Calculated properties

When a 2D slab of Pt3TeS2Se3 (Cm, monoclinic) (3 layers) is calculated with r²SCAN+D3(BJ) (remark: doubtful), the electron affinity is 4.32 eV.
We ran r2SCAN on the Ir2TaYSb2(010) surface (Pmn2_1, orthorhombic) (9.0 Å film) and found that its surface energy is 1.37 J/m2.
We ran PBEsol on Ni2Pt (I4_1/amd, tetragonal) and found that its volume is 12.1 Å³/atom.
We ran PBEsol+DMFT on Cr-site W (W_Cr) in AlCr2VB4 (Pmmm, orthorhombic) (1 in 8) and found that its largest lasting moment of a d shell in the paramagnet is 0.272 μB and its largest instantaneous moment of a d shell is 1.905 μB.
We ran rMS-RPBEl on Ru-site Cu (Cu_Ru) in RuMo3 (Pm-3n, cubic) (1 in 8) and found that its density of states within about 0.4 eV of the Fermi level is 1.012 states/eV per atom.
We ran rVV10 on the (001) surface of Ca3RhSn3 (C2/m) (14.2 Å film) (remark: doubtful: it includes the strain energy of another functional's geometry) and found that its surface energy is 0.79 J/m2.
When the NbTiZr2N4(11-20) surface (P-6m2, hexagonal) (7.6 Å film) is calculated with r²SCAN+rVV10 (remark: doubtful: it includes the strain energy of another functional's geometry), the surface energy is 2.83 J/m2.
We ran LDA on CrMo2WN4 (P3m1, trigonal) and found that its density of states within about 0.4 eV of the Fermi level is 0.507 states/eV per atom.
When Li substituting for Ge (site 3 of 5) in SnGe5S3Te3 (P1) (1 in 10) is calculated with PBEsol, the substitution energy is -1.60 eV.
We ran PBEsol on a neutral vacant O site (Va_O) (next to 4 Ni and 2 Zn) in ZnNi4O5 (C2/m, monoclinic) (30-atom cell) (remark: not the ground state; doubtful: the moment doesn't fit the electron count, so bands are partly filled on this k-mesh) and found that its density of states within about 0.4 eV of the Fermi level is 0.555 states/eV per atom, its spin polarisation near the Fermi level is 1.93 %, its net spin moment of the cell is 11.66 μB and its largest spin moment on one atom is 1.463 μB.
When the AlZnNO(100) surface (Pca2_1, orthorhombic) (8.2 Å film) is calculated with HSE06, the electron affinity is 3.15 eV.
We ran WC on L12 Pt3Zr and found that its density of states within about 0.4 eV of the Fermi level is 0.316 states/eV per atom.
When Te4BiAs3Cl4 (Cm, monoclinic) is calculated with HSE06+D3, the computed band gap is 1.56 eV.
We ran r2SCAN on the ZrYAs(100) surface (P4/nmm, tetragonal) (4.1 Å film) and found that its computed band gap is 0.00 eV.
When Ta-site Nb (Nb_Ta) (site 1 of 2) in MoWTa2C4 (P3m1, trigonal) (1 in 8) is calculated with r²SCAN+SOC, the substitution energy is 0.11 eV.
When Ta substituting for Mn in MnAl12 (Im-3) (1 in 4) is calculated with LDA, the density of states within about 0.4 eV of the Fermi level is 0.339 states/eV per atom.
We ran PBEsol on a neutral vacant Pt site (Va_Pt) (next to 8 Al and 2 Cu) in Al8CuPt2Ir (C222, orthorhombic) (36-atom cell) and found that its density of states within about 0.4 eV of the Fermi level is 0.407 states/eV per atom.
When a neutral Ag vacancy in MgPtPdAg (Pmmm) (32-atom cell, from the pure elements) is calculated with r2SCAN, the formation energy is 1.39 eV.
When In-site Ge (Ge_In) (site 4 of 4) in In6NP5 (Pmm2, orthorhombic) (1 in 12) is calculated with HSE06, the computed widest gap near the Fermi level is 0.241 eV and the computed gap between filled and empty levels is 0.000 eV.
We ran r2SCAN on a neutral Nb antisite on the vanadium site (Nb_V) in VNb2HfN4 (P3m1, trigonal) (32-atom cell) and found that its density of states within about 0.4 eV of the Fermi level is 0.276 states/eV per atom.
We ran PBEsol on half-Heusler RuVSb and found that its formation energy is -0.20 eV/atom.
We ran r²SCAN+rVV10 on InRu3Sc4 (P4/mmm, tetragonal) and found that its density of states within about 0.4 eV of the Fermi level is 0.494 states/eV per atom.
We ran r²SCAN+rVV10 on the SnO2(001) surface (Fd-3m, cubic) (8.9 Å film) (remark: doubtful: it includes the strain energy of another functional's geometry) and found that its surface energy is 1.17 J/m2.
When the (001) surface of NiCu3 (Pmmn) (8.6 Å film) is calculated with HSE06, the work function is 4.71 eV.